Computed values

| Compound | Case | Method | Remark | Result |
|---|---|---|---|---|
| wurtzite AlN with Mg on 6.25% of the cation sites and W on 2.08% of the cation sites | stress-free, one quasi-random Al44Mg3WN48 cell, lowest unconstrained path found for polarization reversal in 48 formula units | HSE06 on r2SCAN+rVV10 geometries | - | theoretical bandgap (at the transition state) 2.94 eV |
| Ru(0001) surface with a (2×2) overlayer of O in hcp hollows at 0.25 ML coverage | band of the symmetric C-H stretch of CH3 bonded to N (6 modes per cell) at the reacting site after the step Ti(NMe2)4 → Ti(NMe2)3* + NMe2*, 1.0 nm² cell | r2SCAN+rVV10 | not checked against measurements; the product may have lower forms | IR band intensity per simulation cell (electric field along the surface normal) 83 km/mol |